Computed values

Within PBE0-D3(BJ)//ωB97X-D3(BJ), the gas-phase dissociative ionization e⁻ + EtOH → CH3CHOH⁺ + H + 2 e⁻ (parent molecule: ethanol) is found to have a thermodynamic threshold energy at 0 K of 10.57 eV.
Within ωB97M-V//ωB97X-D3(BJ), the gas-phase dissociation IrMeF3⁻ → IrF3 + CH3⁻ (remark: not checked against measurements) is found to have an energy of dissociation at 0 K of 5.86 eV.
Within B2GP-PLYP-D3(BJ)//ωB97X-D3(BJ), gas-phase SF5Cl fragmenting into SF5 and atomic chlorine (remark: not checked against measurements) is found to have a BDE(0 K) of 2.34 eV.
Within transition-state theory on rev-vdW-DF2//r2SCAN+rVV10 (no better than guessing on published processes), the initial uptake of MoCl5 after the inhibitor pyridine (100 Pa; a layer with a one-molecule gap in each cell wherever it stays) on bare Mo(110) vs. a-HfO2 (6.7 OH/nm²) (precursor gas at 10 Pa) (remark: this method missed its lab check on sticking probabilities; first steps on ideal surfaces, not a film's selectivity; one patch of a glass that a learned potential made; this approach missed its lab check on selectivity; uptake on HfO2 may be too high; uptake on Mo(110) may be too high) is found to have a log10 of the uptake selectivity for Mo(110) over HfO2 (ratio of rates) at 250 °C of 0.0 and a log10 of the uptake selectivity for Mo(110) over HfO2 (ratio of rates) at 400 °C of -0.2.